Formula, Symmetry, Method, Remark, Threshold energy for direct absorption of 1 per micrometer [eV], Calculated absorption onset energy minus bandgap [eV], Threshold energy for direct absorption of 10 per micrometer [eV], Direct absorption coefficient at 589 nm [per μm], Ideal solar cell efficiency for a 0.5 μm thick absorber with direct absorption only [%]
NaPu(CO3)2, Pmc21, r2SCAN shifted to the HSE06 gap, -, 3.57, 0.24, 6.27, 0.00, 0.8
K3TaSe4, Pnma, r2SCAN+rVV10 shifted to the HSE06 gap, -, 3.28, 0.23, 3.40, 0.00, 2.4
Lu2(SO4)3, R-3c, r2SCAN shifted to the HSE06 gap, -, 8.27, 0.47, 8.34, 0.00, 0.0
Ba3YGa2O8, C2/m, r2SCAN shifted to the HSE06 gap, -, 2.84, 0.20, 3.10, 0.00, 6.0
Rb3Sm(BO3)2, P-3m1, r2SCAN shifted to the HSE06 gap, 4f levels left out, 5.49, 1.11, 6.79, 0.00, 0.0
Ba4GdSbO8, Cmmm, r2SCAN shifted to the HSE06 gap, -, 5.29, 0.82, 6.13, 0.00, 0.0
C7H4BrNO3, P21/c, r2SCAN+rVV10 shifted to the HSE06 gap, -, 3.58, 0.10, 3.91, 0.00, 0.9
Cs4U3Mo3O20, P1, r2SCAN shifted to the HSE06 gap + spin-orbit coupling, -, 3.79, 0.02, 4.62, 0.00, 0.3